First-principles data

We ran LAK on r²SCAN geometries on an O atom (bonded to 1 In, 1 Ga and 2 Zn; 3.38 Å from the defect) at an O vacancy holding one H (charge -1; as H on metal; the missing O was bonded to 1 In, 1 Ga and 1 Zn; nearest metals In at 1.9 Å, Ga at 2.1 Å, Zn at 2.1 Å, Ga at 2.8 Å and Ga at 3.2 Å) in non-crystalline InGaZnO4 (remark: such values missed their lab check; a learned potential made the glass; it may ionize in a larger cell; metals trap two of the electrons, and in HSE06 such forms are almost never as stable as charge +1) and found that its ¹⁷O quadrupolar coupling constant C_Q is -2.13 MHz.